Crystal & Symmetry & Case & Functional & Remark & Result \\
\hline
bare Ir(111) & - & Ti atom (bonded to 4 O) of intact adsorbed Ti(OiPr)4, coverage 0.63 per nm² & RPBE ΔSCF on r2SCAN+rVV10 geometries & not checked against measurements; less sure for a transition metal in a compound & core-level Ti 2p3/2 binding-energy shift (relative to Ti bonded to 4 O in gaseous Ti(OiPr)4, after adding the adsorbate-free surface's work function) -0.64 eV \\
zinc-blende-type BeO alloyed with Zn at a cation fraction of 33.3% & - & stress-free, one quasi-random Be32Zn16O48 cell & DFT-r2SCAN & not checked against measurements & relative energy with respect to the wurtzite phase 0.3 meV per formula unit \\
molybdenum disilicide (MoSi$_{2}$) & I4/mmm, No. 139 & 0.2 at.% excess Mo & PBEsol + transition-state theory with r2SCAN vibrations & the same calculation in r2SCAN missed its lab check on diffusion in compounds; may not be converged with the cell's size; a lower path may exist & activation energy for net-transport (non-tracer) diffusion of Mo in the basal plane at 300 °C 1.25 eV; log10[D_Mo (cm² s⁻¹)] for net mass transport, not tracer diffusion, at 100 °C, ⊥ c -21.8; log10[D_Mo (cm² s⁻¹)] for net mass transport, not tracer diffusion, at 300 °C, ⊥ c -15.9; log10[D_Mo (cm² s⁻¹)] for net mass transport, not tracer diffusion, at 400 °C, ⊥ c -14.2 \\
6-cation-layer free-standing (10$\bar{1}$0) slab of hexagonal wurtzite AlN (P63mc) & - & 3×2 cell, bare, doped with 1 In for Al per 92 Å² cell, dopants in the second cation layer & PBEsol on r2SCAN+rVV10 geometries & not checked against measurements & solution energy (taking up wurtzite InN and giving off wurtzite AlN) 0.475 eV per In; Δ(E$_{vac}$,near − E$_{vac}$,far) on doping (faces near to and far from the dopants) -0.08 eV \\